| crystal | symmetry | method | atomic volume [Å3/atom] |
|---|---|---|---|
| Cr6Ga2GeCN2 | Cmcm | r2SCAN | 12 |